{"formula": "monoclinic GaIn2N4Sc", "sg": "C2/m", "xc": "DFT (r2SCAN)", "ΔHf [eV atom⁻¹]": -0.5}
{"formula": "TiNbGa6", "sg": "P4/mmm", "xc": "SevenNet-0 (machine-learned potential)", "ΔHf [eV atom⁻¹]": -0.3}
{"formula": "rhombohedral BiBr6K2Li", "sg": "R3", "xc": "DFT (r2SCAN)", "ΔHf [eV atom⁻¹]": -1.6}
{"formula": "orthorhombic Au3Ba2Ga", "sg": "Pmm2", "xc": "DFT (r2SCAN)", "ΔHf [eV atom⁻¹]": -0.8}
{"formula": "monoclinic AlAs3GaIn2Sb", "sg": "Cm", "xc": "rSCAN", "remark": "doubtful: it includes the strain energy of another functional's geometry", "ΔHf [eV atom⁻¹]": -0.4}
{"formula": "HfSn2Se6", "sg": "C2/m", "xc": "rVV10", "ΔHf [eV atom⁻¹]": -0.6}
{"formula": "tetragonal C3NRu4Ti4", "sg": "I4mm", "xc": "MACE-MPA-0 (machine-learned potential)", "ΔHf [eV atom⁻¹]": -0.7}
{"formula": "orthorhombic Cd4S3Te", "sg": "Cmmm", "xc": "DFT (LDA)", "ΔHf [eV atom⁻¹]": -0.5}
{"formula": "rhombohedral AsLa2Te", "sg": "R3m", "xc": "SevenNet-0 (machine-learned potential)", "ΔHf [eV atom⁻¹]": -1.6}
{"formula": "tetragonal LiZr5", "sg": "P4/mmm", "xc": "RPA@r²SCAN", "ΔHf [eV atom⁻¹]": 0.1}
{"formula": "tetragonal BCu2Pt4Sc2", "sg": "I4/mmm", "xc": "MS1", "remark": "doubtful: it includes the strain energy of another functional's geometry", "ΔHf [eV atom⁻¹]": -0.8}
{"formula": "tetragonal PdSi2Ti2", "sg": "P4/mbm", "xc": "DFT (r2SCAN)", "ΔHf [eV atom⁻¹]": -0.8}